DFT results

[r2SCAN] low-cristobalite AlPO4 in C2221: static dielectric constant κ = 3.8; vs measured: AlPO4 (phase not stated): static permittivity = 3 (microwave dielectric ceramic)
[r²SCAN+U] Ba3Cr2MoO9 in P63/mmc, #194: mean vibrational wavenumber of the Ba sublattice = 110 1/cm, mean vibrational wavenumber of the Cr sublattice = 309 1/cm, mean vibrational wavenumber of the Mo sublattice = 277 1/cm, mean vibrational wavenumber of the O sublattice = 417 1/cm
[r²SCAN + SOC] CaF2 in Fm-3m, #225, n-type carriers: Seebeck coefficient α for a doping density of 1e+18/cm³ at 900 K = -563 μV K⁻¹, Seebeck coefficient α for a doping density of 1e+19/cm³ at 900 K = -366 μV K⁻¹, Seebeck coefficient α for a doping density of 1e+20/cm³ at 900 K = -180 μV K⁻¹
[r2SCAN] half-Heusler ErAuSn in F-43m (remark: signs depend on the cell's orientation): e14 coefficient = 0.39 C/m²
[r²SCAN+U] SrCo3(CO3)4 in R3, #146 (remark: without LO-TO splitting): highest phonon wavenumber at q = 0 (without LO–TO splitting) = 1509 1/cm
[r2SCAN] beta-Y2Si2O7 in C2/m, #12: Tr(ε_∞)/3 = 3.10, mean static relative permittivity ε_s = 8.6, average polar optical phonon energy ħω_po = 73 meV, average phonon energy ⟨ħω⟩ = 56 meV
[r²SCAN+U+rVV10 and HSE06] CsFeBr4 in Pnma, #62 (remark: has imaginary modes): high-frequency dielectric constant ε_∞ = 3.16, index of refraction (n) = 1.78, linear birefringence = 0.005, reflectivity below the band gap = 0.078, α_e = 22.0 Å³ per formula unit, frequency of the highest polar LO mode = 318 1/cm
[PBEsol on HSE06 bands] 3C-SiC in F-43m, #216, n-type carriers (remark: The power factor isn't converged with the carriers' mesh of wavevectors): highest phonon energy ħω_max = 121 meV